First-principles data

Compound  Case  Theory  Remark  Transition level above valence band of amorphous Y2O3 (0/-1) [eV]  Transition level below conduction band of amorphous Y2O3 (0/-1) [eV]  Transition level above valence band of amorphous SiO2 (0/-1) [eV]  Transition level below conduction band of amorphous SiO2 (0/-1) [eV]
near-interfacial H_i defect in an a-Y₂O₃/a-SiO₂ stack  z = 1.3 Å into a-SiO₂ (z = 0 at interface 1), nearest bonded atoms 1 O at q = +1 and 1 Si at q = -1  HSE06  one site in one model; a metastable level; includes a wider rearrangement of the stack; not converged with the cell's size; this method missed its lab check  0.76  4.39  2.18  5.29